Calculated properties

With r2SCAN+U, we obtain for AmMoO₈P₂ [No. 12] a distance to the next valence band of its spin of 0.14 eV.

Calculations on AgBr₈Mn₂Rb₃ [No. 164] with r2SCAN+U+rVV10 yield a distance to the next valence band of its spin of 0.18 eV.

With r2SCAN+U, we obtain for F₃O₃V₂ [No. 1] a distance to the next valence band of its spin of 0.17 eV.

With DFT-r2SCAN, we obtain for Mg₂O₈OsPa [No. 65] a distance to the next valence band of its spin of 0.59 eV.

Calculations on AlFeO₃ [No. 62] with r2SCAN+U yield a distance to the next valence band of its spin of 0.00 eV.

With r2SCAN+U+rVV10, we obtain for Br₈Fe₂RbSr [No. 1] a distance to the next valence band of its spin of 0.54 eV.

With r2SCAN+U, we obtain for BaCrNa₂O₄ [No. 121] a distance to the next valence band of its spin of 0.00 eV.

With r2SCAN+rVV10, we obtain for Ac₃CeNa₄S₈ [No. 166] a distance to the next valence band of its spin of 1.88 eV and a distance to the valence top of the other spin of 1.87 eV.

With DFT-r2SCAN, we obtain for AgF₆Ti [No. 2] a distance to the next valence band of its spin of 0.22 eV.

Calculations on α-Cu₃O₈V₂ [No. 2] with DFT-r2SCAN yield a distance to the next valence band of its spin of 0.25 eV.

With r2SCAN+U, we obtain for NiScF5 [C2/c] a distance to the next valence band of its spin of 0.01 eV.

With DFT-r2SCAN, we obtain for Pu2O2S [P-3m1] a distance to the next valence band of its spin of 0.11 eV.